Computed values

Formula & Symmetry & Functional & Result & experimental value \\
\hline
LiSn2I5 & C2 & PBEsol & D_calc 4.813 g/cm^3; mean nearest-neighbour distance 2.986 Å; lattice constant a 13.84 Å; length of lattice vector b 6.251 Å; cell length c 9.721 Å; β (conventional cell) 133.9 ° & - \\
LaAgOS & Cmme & HSE06 & D_calc 6.189 g/cm^3; mean nearest-neighbour distance 2.398 Å; lattice constant a 5.787 Å; length of lattice vector b 5.782 Å; cell length c 9.456 Å; average distance from the Ag site to its 2 nearest neighbors 2.419 Å & LaAgOS (P4/nmm): density = 6.3 g/cm³ (directly measured, not from X-ray cell, measured density) \\
SrScInO4 & Cmc21 & r2SCAN & D_calc 5.679 g/cm^3; mean nearest-neighbour distance 2.160 Å; lattice constant a 3.227 Å; length of lattice vector b 10.56 Å; cell length c 10.69 Å; Sc–neighbour distance averaged over the 6 closest atoms 2.155 Å & - \\
Hf3Sn & Pm-3m & PBEsol & D_calc 12.96 g/cm^3; mean nearest-neighbour distance 3.094 Å; lattice constant a 4.376 Å; average distance from the Hf site to its 12 nearest neighbors 3.094 Å & - \\
CuY2ScN & P4/mmm & r2SCAN & D_calc 5.053 g/cm^3; mean nearest-neighbour distance 2.454 Å; lattice constant a 4.829 Å; cell length c 4.232 Å; average distance from the Cu site to its 12 nearest neighbors 3.279 Å & - \\
aluminum monosulfide & Fmm2 & HSE06+D3 & D_calc 2.204 g/cm^3; mean nearest-neighbour distance 2.301 Å; lattice constant a 3.551 Å; length of lattice vector b 16.33 Å; cell length c 6.136 Å; average distance from the Al site to the atoms in its nearest-neighbour shell 2.301 Å & - \\
NaMoAl2F6 & Fm-3m & HSE06 & D_calc 3.035 g/cm^3; mean nearest-neighbour distance 2.260 Å; lattice constant a 8.563 Å; average distance from the Al site to its 12 nearest neighbors 3.029 Å & - \\
MgCdSnS3 & P3m1 & r2SCAN & D_calc 4.653 g/cm^3; mean nearest-neighbour distance 2.714 Å; lattice constant a 3.880 Å; cell length c 9.625 Å; average distance from the Cd site to its 6 nearest neighbors 2.738 Å & - \\